* orthorhombic MnFeNiGa (space group Imm2): HSE06 (remark: doubtful) cell volume per atom 13.0 Å3/atom
* orthorhombic Ti2GeSi3 (space group Pmm2): HSE06 density of states within about 0.2 eV of the Fermi energy 0.336 states/eV per atom
* cubic ZrNbMoIr (space group F-43m): MACE-MPA-0 (machine-learned potential) compression modulus 232 GPa
* tetragonal SrMgAgSn2 (space group I-4m2): PET-OMat-S (machine-learned potential) second-order elastic constant C44 22.19 GPa, Hill-averaged Poisson ratio 0.287, speed of sound (longitudinal, polycrystalline) 3.520 km/s, polycrystalline shear wave velocity 1.925 km/s, Debye characteristic temperature from elastic data 212.7 K
* MgSeO4 (space group I-4): TASK calculated band gap E_g 6.44 eV
* trigonal ScGaAl2N4 (space group P3m1), -0.5% strain applied along the [0001] axis: PET-OMat-S (machine-learned potential) lattice thermal conductivity (κ_xx + κ_yy + κ_zz)/3 at 300 K 68.57 W m-1 K-1, 300 K lattice thermal conductivity (LTC) transverse to the c axis 86.42 W m-1 K-1, lattice thermal conductivity κ_L along c at 300 K 32.87 W m-1 K-1, lattice thermal conductivity (κ_xx + κ_yy + κ_zz)/3 at 300 K with one isotope per element 70.06 W m-1 K-1
* tetragonal Ag2WS4 (space group I-42m), +3% strain applied along the [100] axis: rVV10 cell volume per atom 24.9 Å3/atom
* NaVNiAs2 (space group I-4m2): MACE-MPA-0 (machine-learned potential) (remark: without LO-TO splitting) highest-frequency Γ mode without LO–TO splitting 227 1/cm